DFT results

At the transition-state theory on HSE06-D3(BJ)//r2SCAN+rVV10 level, the reaction PH3(g) → PH2* + H* (dissociative adsorption) at the two atoms of one dimer (bare Si and bare Si) on clean silicon (001) 2×1 surface with one arsenic atom in the nearest like top-layer site not bonded to the site (surface supercell of 2.36 nm²) (remark: r2SCAN+rVV10 missed its lab check on barriers) shows a common logarithm of the barrier-crossing frequency per free site, in s⁻¹, from the gas at 1 Torr and 1000 °C of 4.7.
At the transition-state theory on HSE06-D3(BJ)//r2SCAN+rVV10 level, the reaction O-GaMe2* + N2O → O-GaMe(OMe)* + N2 (oxidant's insertion; following O-H* + GaMe3 → O-GaMe2* + CH4; the grafted Ga is bonded to one O and one OH of the surface) on hydroxylated β-Ga₂O₃(010) surface (5.8 terminal OH nm⁻², 5.8 bridging OH nm⁻²) (surface supercell of 1.37 nm²) (remark: not checked against measurements) shows a common logarithm of the barrier-crossing frequency per free site, in s⁻¹, from the gas at 1 Torr and 100 °C of -25.4, a common logarithm of the barrier-crossing frequency per free site, in s⁻¹, from the gas at 1 Torr and 200 °C of -19.3, a common logarithm of the barrier-crossing frequency per free site, in s⁻¹, from the gas at 1 Torr and 300 °C of -15.3, a common logarithm of the barrier-crossing frequency per free site, in s⁻¹, from the gas at 1 Torr and 400 °C of -12.5, a log10 of the rate coefficient in s⁻¹ for crossing the barrier out of the adsorbed state at 100 °C of -18.8 and a log10 of the rate coefficient in s⁻¹ for crossing the barrier out of the adsorbed state at 200 °C of -12.1.
According to transition-state theory on HSE06-D3(BJ)//r2SCAN+rVV10, the reaction H2O(g) → OH* + H* (dissociative adsorption; OH goes to the Ga rest atom and H to the Ga adatom) at an adatom and the nearest rest atom (bare Ga and bare Ga) on 2×2 Ga adatom structure of clean GaN(0001) (surface supercell of 1.05 nm²) (remark: r2SCAN+rVV10 missed its lab check on barriers) has a common logarithm of the barrier-crossing frequency per free site, in s⁻¹, from the gas at 1 Torr and 1100 °C of 4.7, a log10 of the rate coefficient in s⁻¹ for crossing the barrier out of the adsorbed state at 700 °C of 9.7, a log10 of the rate coefficient in s⁻¹ for crossing the barrier out of the adsorbed state at 900 °C of 10.2 and a log10 of the rate coefficient in s⁻¹ for crossing the barrier out of the adsorbed state at 1100 °C of 10.6.
According to transition-state theory on r2SCAN+rVV10, the reaction N-AlMeCl* + NH3 → N-AlCl(NH2)* + CH4 (co-reactant's ligand exchange; following N-H* + AlMe2Cl → N-AlMeCl* + CH4; the grafted Al is bonded to one N and one NH2 of the surface) on NH₂- and H-covered AlN(101̄0), each outermost Al bearing one NH₂ and each outermost N one H (surface supercell of 0.93 nm²) (remark: this method missed its lab check on barriers) has a common logarithm of the barrier-crossing frequency per free site, in s⁻¹, from the gas at 1 Torr and 100 °C of -12.4, a common logarithm of the barrier-crossing frequency per free site, in s⁻¹, from the gas at 1 Torr and 200 °C of -9.2, a common logarithm of the barrier-crossing frequency per free site, in s⁻¹, from the gas at 1 Torr and 300 °C of -7.1, a common logarithm of the barrier-crossing frequency per free site, in s⁻¹, from the gas at 1 Torr and 400 °C of -5.6, a log10 of the rate coefficient in s⁻¹ for crossing the barrier out of the adsorbed state at 100 °C of -6.9 and a log10 of the rate coefficient in s⁻¹ for crossing the barrier out of the adsorbed state at 200 °C of -2.7.
At the transition-state theory on HSE06-D3(BJ)//r2SCAN+rVV10 with a ωB97M-V cluster correction level, the etch step (*Ge)(*Si)SiCl2 + HCl(g) → (*Si)SiCl3 + *GeH (HCl breaking the Si-Ge back bond; once the site has reacted with 1 Cl2; Ge in place of one of the site's Si neighbours) on Si(100)-(2×1), with one Cl on each dimer atom (1.18 nm² cell) (remark: r2SCAN+rVV10 missed its lab check on barriers; includes the strain of a crowded layer) shows a log10 of the gas-surface reaction rate per open site in s⁻¹ at 1 Torr and 25 °C, gas phase as the initial state of -23.4, a log10 of the gas-surface reaction rate per open site in s⁻¹ at 1 Torr and 250 °C, gas phase as the initial state of -12.2, a log10 of the gas-surface reaction rate per open site in s⁻¹ at 1 Torr and 600 °C, gas phase as the initial state of -6.1 and a log10 of the unimolecular rate constant in s⁻¹ at 25 °C, adsorbed state to transition state of -16.4.
At the transition-state theory on HSE06-D3(BJ)//r2SCAN+rVV10 with a CCSD(T) cluster correction level, the reaction SbH3(g) → SbH2* + H* (dissociative adsorption) at two bonded surface atoms (bare Ge and bare Ge) on otherwise H-covered Ge(110) (1.36 nm² cell) (remark: r2SCAN+rVV10 missed its lab check on barriers) shows a common logarithm of the barrier-crossing frequency per free site, in s⁻¹, from the gas at 1 Torr and 300 °C of 2.5, a common logarithm of the barrier-crossing frequency per free site, in s⁻¹, from the gas at 1 Torr and 400 °C of 2.4, a common logarithm of the barrier-crossing frequency per free site, in s⁻¹, from the gas at 1 Torr and 500 °C of 2.4, a log10 of the rate coefficient in s⁻¹ for crossing the barrier out of the adsorbed state at 300 °C of 6.8, a log10 of the rate coefficient in s⁻¹ for crossing the barrier out of the adsorbed state at 400 °C of 7.7 and a log10 of the rate coefficient in s⁻¹ for crossing the barrier out of the adsorbed state at 500 °C of 8.3.
At the transition-state theory on HSE06-D3(BJ)//r2SCAN+rVV10 level, the etch step (*O)3Si(OCH3) + HCl(g) → (*O)3SiCl + CH3OH(g) (HCl replacing OCH3) on α-cristobalite SiO2(101) with 4.9 single silanols per nm² (1.63 nm² cell) (remark: r2SCAN+rVV10 missed its lab check on barriers) shows a log10 of the elementary-step rate per free surface site in s⁻¹ from the gas at p = 1 Torr and T = 25 °C of -13.8, a log10 of the elementary-step rate per free surface site in s⁻¹ from the gas at p = 1 Torr and T = 250 °C of -7.2, a log10 of the elementary-step rate per free surface site in s⁻¹ from the gas at p = 1 Torr and T = 600 °C of -3.6, a common logarithm of the rate coefficient in s⁻¹ for crossing the barrier from the adsorbed state at 25 °C of -11.1, a common logarithm of the rate coefficient in s⁻¹ for crossing the barrier from the adsorbed state at 250 °C of -1.2 and a common logarithm of the rate coefficient in s⁻¹ for crossing the barrier from the adsorbed state at 600 °C of 4.1.
At the transition-state theory on rev-vdW-DF2//r2SCAN+rVV10 level, the reaction SiHCl3(g) → SiHCl2* + Cl* (dissociative adsorption) at the two atoms of one dimer (bare Si and bare Si) on otherwise H-covered Si(001)-2×1, with one Sn atom just under the site (2.36 nm² cell) (remark: r2SCAN+rVV10 missed its lab check on barriers) shows a common logarithm of the barrier-crossing frequency per free site, in s⁻¹, from the gas at 1 Torr and 400 °C of 1.9, a common logarithm of the barrier-crossing frequency per free site, in s⁻¹, from the gas at 1 Torr and 600 °C of 1.8, a common logarithm of the barrier-crossing frequency per free site, in s⁻¹, from the gas at 1 Torr and 800 °C of 1.8, a common logarithm of the barrier-crossing frequency per free site, in s⁻¹, from the gas at 1 Torr and 1000 °C of 1.8, a log10 of the rate coefficient in s⁻¹ for crossing the barrier out of the adsorbed state at 400 °C of 10.2 and a log10 of the rate coefficient in s⁻¹ for crossing the barrier out of the adsorbed state at 600 °C of 10.6.